Crystal; Space group; Case; Theory; Remark; Result
amorphous Si4O5N2; -; one He atom, at one cell's bottleneck, in a ring of 7 Si, 1 N and 6 O atoms, centred 1.94 Å from the nearest atom of the undisturbed glass, closest contact He to O 2.20 Å; r²SCAN+rVV10; a learned potential made the glass; "length of the diffusive jump over the energy barrier 3.4 Å; net displacement of the most displaced host atom in the barrier-crossing event 0.1 Å; diffusion barrier of that individual hop from its less stable site, with coarser settings 0.04 eV; activation energy for that single hop out of the deeper well (coarser computational settings) 0.58 eV"
clean ruthenium (0001) surface; -; "reaction HfCp2Cl2 → Hf(C5H5)2Cl* + Cl* (HfCp2Cl2 = dichlorobis(cyclopentadienyl)hafnium) at a full inhibitor layer of butanethiol (bound by BuSH → C4H9S* + ½ H2; 5.7 per nm²), less one molecule per cell,, 10 Pa gas pressure, 1.57 nm² cell"; transition-state theory on optB88-vdW//r²SCAN+rVV10; "not checked against measurements; its electronic state is in doubt; with estimated vibrations"; log10 of the forward rate constant from the adsorbed state (s⁻¹) at 250 °C -10.7
gas-phase reaction SbEt → Sb + Et; -; -; a collision-limit estimate on ωB97M-V//PBE0-D3(BJ); not checked against measurements; "log₁₀ of the upper-bound high-pressure-limit rate coefficient in s⁻¹ at 200 °C -4.5; log₁₀ of the upper-bound high-pressure-limit rate coefficient in s⁻¹ at 300 °C -0.8; log₁₀ of the upper-bound high-pressure-limit rate coefficient in s⁻¹ at 400 °C 1.7"
beta-silicon nitride; -; Sn_Si, charge state q = 0; DFT-PBEsol; its small supercell probably lowers the symmetry; "Sn–N interatomic distance (3 closest N neighbours) 1.97 Å; Sn–N stretching force constant for the 3 nearest N neighbors 17.3 eV/Å²; interatomic distance r(Sn–N) to the 4th closest N atom 1.99 Å; Sn–N stretching force constant for the 4th nearest N atom 15.7 eV/Å²"
N dangling bond (backed by two Si) with added H near the interface of nitrided SiO2 on Si(001); -; in the amorphous SiO2, 2.0 Å away from interface 2; DFT-HSE06; "one site in one model; a lower structure may be missing; this method missed its lab check"; "binding energy (positive if bound) relative to interstitial H 5.2 Å into the amorphous SiO2 (Fermi level at the VBM of Si) 3.70 eV; binding energy (positive if bound) relative to interstitial H 5.2 Å into the amorphous SiO2 (Fermi level at mid-gap of Si) 3.70 eV; binding energy (positive if bound) relative to interstitial H 5.2 Å into the amorphous SiO2 (Fermi level at the CBM of Si) 2.86 eV"
bare (110) face of RuAl; -; N atom (bonded to 3 H, and to Ru of the surface) of intact adsorbed NH3, surface concentration Γ = 1.00 nm⁻²; PBEsol ΔSCF on r²SCAN+rVV10 geometries; its lab check passed, but had no case like this; N 1s binding energy (referenced to the Fermi level, calibrated to one measured line) 400.20 eV
α-PbO2-type TiO2 with 2 Gd substituted for Ti and 1 O vacancy per 12 formula units; -; lowest in energy of the arrangements tried, cell shape and volume relaxed; HSE06 on r²SCAN+rVV10 geometries; "the same calculation in r2SCAN+rVV10 missed its lab check; the rutile cell is partly reconstructed; the rutile cell can't hold a distortion that may lower it; the α-PbO2-type cell is partly reconstructed; these methods wrongly put other TiO2 phases below rutile; the α-PbO2-type cell's phonons weren't tested"; total energy with respect to the rutile phase -76.4 meV per formula unit
adsorbate-free Mo(110); -; O atom (bonded to Mo, and to 3 Mo of the surface) of intact adsorbed MoO2Cl2, surface concentration Γ = 0.89 nm⁻²; r²SCAN ΔSCF on r²SCAN+rVV10 geometries; "not checked against measurements; partly dissociated, with a bond stretched by over 18%; at best metastable, as a reacted form is lower"; "ΔBE(O 1s) vs. O bonded to Mo in MoO2Cl2(g) (adsorbate-free surface work function Φ added) -2.98 eV; O 1s BE shift, initial-state part (adsorbate-free surface WF added, reference: O bonded to Mo in gas-phase MoO2Cl2) -0.05 eV; final-state contribution to the O 1s core-level shift relative to O bonded to Mo in gas-phase MoO2Cl2, with the work function of the adsorbate-free surface added -2.93 eV"
pristine Cu(111) compared with an amorphous Si3N4 surface carrying 4.3 NH2 and 4.3 NH groups per nm²; -; "initial uptake of tetrakis(tert-butoxo)hafnium after the inhibitor acetylacetone (enol) (100 Pa; a layer with a one-molecule gap in each cell wherever it stays), at 10 Pa precursor"; transition-state theory on rev-vdW-DF2//r²SCAN+rVV10 (no better than guessing on published processes); "this method missed its lab check on sticking probabilities; first steps on ideal surfaces, not a film's selectivity; one patch of a glass that a learned potential made; the slab has a lower form; this approach missed its lab check on selectivity; uptake on Cu(111) may be too high"; log10 of the ratio of the uptake rate on Cu(111) to that on Si3N4 at 150 °C -2.0
gaseous PtI4; -; name: platinum tetraiodide; ωB97M-V//ωB97X-D3(BJ); "not checked against measurements; includes a large, rough spin-orbit shift"; vertical ionisation energy (VIE) 8.53 eV
pristine monoclinic HfO2(-111); -; "C atom (in C2H5S; bonded to 2 H, C and S) of reacted EtSH (split into C2H5S (on Hf) and H (on O)), surface concentration Γ = 0.76 nm⁻²"; PBEsol ΔSCF on r²SCAN+rVV10 geometries; "not checked against measurements; other products may be lower"; core-level C 1s binding-energy shift (relative to C bonded to 2 H, C and S in gaseous EtSH) -1.47 eV
InAl7N8; Cm; As on Al's site, an ordered alloy, on the 2a site with 4 N neighbours at a mean 1.91 Å; DFT-r2SCAN; -; "Q_Bader(As), q = +2 2.19 e; Q_Bader(As), q = 0 1.28 e; Q_Bader(As), q = -1 0.69 e; Q_Bader(As), q = -2 0.17 e"